Computed values

We ran DFT (r2SCAN) on the (111) surface of Cu2Ti3O8 (C2/m) (ending in O over CuTiO2) and found that its specific surface energy is 0.72 J m⁻².

When the (31-1) F4 V1 surface (P2_1/c, no. 14) (terminated by F (out of V2F2) over 2 F, F, V2F (out of V2F2) and F) is calculated with r²SCAN+U+rVV10, the specific surface energy is 0.32 J m⁻².

We ran r²SCAN+rVV10 on the (010) C13H13AgN4O3S surface (P-1, no. 2) (terminated by H over 2 H and C) and found that its specific surface energy is 0.13 J m⁻².

When the (110) SrTeO3·H2O surface (P2_1/c, no. 14) (terminated by Te over H) is calculated with r²SCAN+rVV10, the specific surface energy is 0.50 J m⁻².

We ran r²SCAN+rVV10 on the (110) As1 Bi1 O1 Sr4 surface (I4mm, no. 107) (terminated by a half-occupied layer of Sr over Sr2BiAsO) and found that its specific surface energy is 0.73 J m⁻².

When the (010) ordered HgTe0.25S0.75 surface (Pmn2_1, no. 31) (terminated by Hg2S2 over Hg) is calculated with r²SCAN+rVV10, the specific surface energy is 0.32 J m⁻².

When the (0001) hexagonal GaTe surface (terminated by Te over Ga) is calculated with r²SCAN+rVV10, the specific surface energy is 0.12 J m⁻².

When the (100) Ga1 Pt1 Sc1 surface (Pnma, no. 62) (terminated by Sc over Ga) is calculated with DFT (r2SCAN), the specific surface energy is 1.49 J m⁻².

When the (0001) As2 Hg1 surface (P-3m1, no. 164) (terminated by a half-occupied layer of Hg over As) is calculated with r²SCAN+rVV10, the specific surface energy is 0.36 J m⁻².

When the (010) monoclinic K2SnCl6 surface (terminated by Cl over Cl) is calculated with r²SCAN+rVV10, the specific surface energy is 0.20 J m⁻².

We ran DFT (r2SCAN) on the (102) F4 K1 Sm1 surface (Pnma, no. 62) (terminated by F over KF) and found that its specific surface energy is 0.57 J m⁻².

When the (010) In11 Ni6 Pr5 surface (Cmmm, no. 65) (terminated by In over 2 Pr) is calculated with DFT (r2SCAN), the specific surface energy is 1.16 J m⁻².